a-As2Se3, reaction As-Se + HF → As-F + H-Se of one molecule with one As-Se bond, one bond chosen as representative, 2.4 Å long, coordination 3 Se at the attacked As and 2 As at the leaving Se, angle at that Se 100° / transition-state theory on r2SCAN+rVV10 (remark: not checked against measurements; a learned potential made the glass; the highest of 2 saddles; no tunnelling or back reaction) / log10 prefactor (s⁻¹, incl. ZPE term, 25 °C): 12.9 / base-10 logarithm of the unimolecular rate constant in s⁻¹ for reaction of the pre-reactive complex at 400 °C: 1.6 / log10 per-bond rate (s⁻¹, equilibrated with 1 bar of gas, 400 °C): -1.9 / log10 prefactor (s⁻¹, incl. ZPE term, 400 °C): 12.4 / base-10 logarithm of the unimolecular rate constant in s⁻¹ for reaction of the pre-reactive complex at 900 °C: 6.0 / log10 per-bond rate (s⁻¹, equilibrated with 1 bar of gas, 900 °C): 1.5